Calculated properties

Task: estimate the DFT-PBEsol result for cubic perovskite RbTaO3.
Answer: G 132 GPa and E 325 GPa

Q: What does r2SCAN+U give for VMoO5 (C2/m)?
A: The G is 38 GPa and the E is 98 GPa.